1. Zn₃ScAlO₆ [R3m], at 300 K: r²SCAN lattice thermal conductivity κ_L of an individual 100 nm crystallite along the a axis 16 W/m·K, intragrain lattice thermal conductivity along b for a grain size of 100 nm 16 W/m·K, c-axis κ_ph within one 100 nm crystallite 3.9 W/m·K
2. Ca2SiB2O7 [P-421m]: r²SCAN (remark: without LO-TO splitting) highest optical phonon frequency at Γ 1214 1/cm
3. Cs₂SiSe₄ [C2/m]: r²SCAN+rVV10 and r²SCAN frequency of the strongest IR mode 501 1/cm, integrated IR intensity (strongest peak) 315 km/mol, IR intensity summed over all modes 809 km/mol, highest polar LO phonon frequency 518 1/cm
4. Zn₃Sn₂O₇ [Cmc2₁]: r²SCAN specific heat at constant volume at 298 K 0.428 J/(g K)
5. Ba₃LaIrO₆ [R3̄c]: r²SCAN+SOC (remark: The holes are so heavy that they may hop rather than move in bands, which the calculation assumes) intrinsic conductivity normalised by the relaxation time τ at 900 K 0.00033 ×10¹⁸ per Ω m s
6. Cu₃(TeO₃)₂Br₂ [C2/m], at 300 K: r²SCAN+rVV10 κ_L along a 1.7 W/m·K, LTC along the b-axis 3.6 W/m·K, κ_L along c 0.78 W/m·K
7. LaBS₃ [Pna2₁], at 600 K: r²SCAN κ_L along a 0.64 W/m·K, LTC along the b-axis 0.90 W/m·K, κ_L along c 1.1 W/m·K
8. potassium bromate [R3m]: r²SCAN (remark: signs depend on the cell's orientation) piezoelectric constant e15 -0.43 C/m2, piezoelectric constant e22 -0.04 C/m2, piezoelectric constant e31 -0.30 C/m2, piezoelectric constant e33 -0.87 C/m2